Simulation summary

Crystal & Case & Functional & Remark & Zn 2p BE shift vs. mean Zn BE of the defect-free film [eV] \\
\hline
a-InGaZnO$_4$ & Zn atom (neighbours O at 1.87, 1.99, 2.06, 2.08 and 2.26 Å; nearest metal Ga at 2.90 Å), defect-free, quenched sample 5 & HSE06 ΔSCF on r2SCAN geometries & not checked against measurements; a learned potential made the glass & -0.32 \\
amorphous In-Ga-Zn oxide (In:Ga:Zn = 1:2:1) & Zn atom (neighbours O at 1.91, 1.94, 2.06 and 2.10 Å; nearest metal Zn at 2.77 Å; 3.77 Å from the defect) at interstitial H (charge +1; as a hydroxyl; nearest metals Ga at 2.5 Å, Ga at 2.5 Å, In at 2.6 Å, Ga at 2.9 Å and Ga at 3.3 Å) & HSE06 ΔSCF on r2SCAN geometries & not checked against measurements; a learned potential made the glass; without the cell's charged background, about 0.2 eV higher per unit of positive charge & 0.30 \\